monoclinic cerium phosphide (CeP5) [P2_1/m, No. 11] / DFT-r2SCAN / theoretical density: 3.85 g/cm^3 / formation energy ΔE_cp relative to the most competing phases: -15 meV/atom / cohesive energy: 4.14 eV/atom
cubic intermetallic CaRh [Pm-3m, No. 221], element: Rh / r2SCAN, with a core hole / average Rh 3d5/2 binding energy (core-hole method): 305.75 eV / site-to-site spread in Rh 3d5/2 binding energy (max − min): 0.00 eV